Computed values

monoclinic Al$_{3}$Ga$_{2}$Sr$_{2}$ (No. 12) by DFT-r2SCAN → average interband contribution to Im(ε) in the 800–2500 nm range 21
hexagonal Sn$_{3}$PdIr$_{2}$Sc$_{3}$ (No. 189) by DFT-r2SCAN → average interband contribution to Im(ε) in the 800–2500 nm range 23
Sr2IrAgC (P4/mmm) by DFT-r2SCAN → average interband contribution to Im(ε) in the 800–2500 nm range 10
Mg2Ni3Si5 (Cmc21) by DFT-r2SCAN → average interband contribution to Im(ε) in the 800–2500 nm range 38
Ti3O (Cmmm) by DFT-r2SCAN → average interband contribution to Im(ε) in the 800–2500 nm range 32
orthorhombic PdRu$_{2}$Sc$_{8}$ (No. 44) by DFT-r2SCAN → average interband contribution to Im(ε) in the 800–2500 nm range 25
Sc3Pd2Al7 (R-3m) by DFT-r2SCAN → average interband contribution to Im(ε) in the 800–2500 nm range 27
tetragonal Ir$_{2}$YGe$_{2}$ (No. 139) by DFT-r2SCAN → average interband contribution to Im(ε) in the 800–2500 nm range 23
monoclinic Zr$_{4}$GeTe$_{5}$ (No. 12) by r²SCAN+rVV10 → average interband contribution to Im(ε) in the 800–2500 nm range 14
rhombohedral MgSc$_{2}$C (No. 166) by DFT-r2SCAN → average interband contribution to Im(ε) in the 800–2500 nm range 32
trigonal AlMnVC (No. 164) by DFT-r2SCAN → average interband contribution to Im(ε) in the 800–2500 nm range 26
monoclinic SnPd$_{8}$Sb$_{2}$ (No. 12) by DFT-r2SCAN → average interband contribution to Im(ε) in the 800–2500 nm range 35
LaNbPO (P4/nmm) by DFT-r2SCAN → average interband contribution to Im(ε) in the 800–2500 nm range 5.7
Ti3Ru4Sn (Pmmm) by DFT-r2SCAN → average interband contribution to Im(ε) in the 800–2500 nm range 19
VFe2Pd (P4/mmm) by DFT-r2SCAN → average interband contribution to Im(ε) in the 800–2500 nm range 30
rhombohedral Pt$_{3}$PdBa$_{8}$ (No. 166) by r²SCAN+rVV10 → average interband contribution to Im(ε) in the 800–2500 nm range 18